Simulation summary

quartz (silicon dioxide) [P3₂21], aluminum–potassium defect pair (Al_Si–Kᵢ), charge +1, spin 1/2, about C1 symmetry, nucleus: K with 8 O at 2.42 to 3.09 Å, part of the defect, 3.24 Å from the atom with the most spin by HSE06 (remark: HSE06, which gave the structure, may spread the hole too far; the isotropic part lacks core polarization) -> isotropic hyperfine constant a_iso of potassium-39 -0.25 MHz, anisotropic ³⁹K hyperfine constant b (A∥ = a + 2b) 0.05 MHz